{"formula": "hexagonal In1 O2 Y1", "sg": "P6_3/mmc", "case": "keeping the InBiO2 lattice", "xc": "DFT-LDA", "density of states within about 0.2 eV of the Fermi level [states/eV per atom]": 0.189}
{"formula": "hexagonal Si1 Zn1 Zr1", "sg": "P-6m2", "xc": "DFT-LDA", "density of states within about 0.2 eV of the Fermi level [states/eV per atom]": 0.154, "mean Fermi velocity [10⁵ m/s]": 4.469}
{"formula": "monoclinic C1 Mo2 N1 Ta2", "sg": "Pm", "xc": "optPBE-vdW", "density of states within about 0.2 eV of the Fermi level [states/eV per atom]": 0.436, "Drude plasma energy (mean over directions) [eV]": 4.889, "resistivity times mean free path, ρλ (mean over directions) [10⁻¹⁶ Ω m²]": 11.44}
{"formula": "trigonal C1 N1 Nb2 Ta2", "sg": "P3m1", "case": "ε_biax = +2% in the (0001) plane, all other strains zero", "xc": "DFT (PBEsol)", "density of states within about 0.2 eV of the Fermi level [states/eV per atom]": 0.398, "energy relative to the unstrained cell [meV/atom]": 19.66, "mean in-plane stress, positive in tension [GPa]": 11.18}
{"formula": "tetragonal ordered Ba0.5Ca1.5Zn", "sg": "P4mm", "xc": "LDA (VWN)", "density of states within about 0.2 eV of the Fermi level [states/eV per atom]": 0.858}
{"formula": "tetragonal Al4 Fe1 Ni3", "sg": "P4/mmm", "case": "+1.2% isotropic strain within the (100) plane", "xc": "rev-vdW-DF2", "density of states within about 0.2 eV of the Fermi level [states/eV per atom]": 0.587, "energy relative to the unstrained cell [meV/atom]": 2.584, "mean in-plane stress, positive in tension [GPa]": 2.974}
{"formula": "tetragonal Al3 Mo1 Rh2", "sg": "P4/mmm", "xc": "r2SCAN meta-GGA", "density of states within about 0.2 eV of the Fermi level [states/eV per atom]": 0.660}
{"formula": "tetragonal Mo3 Pt1 Rh2", "sg": "P4/mmm", "case": "keeping the V3Rh2Pt lattice", "xc": "OFR2", "density of states within about 0.2 eV of the Fermi level [states/eV per atom]": 0.638}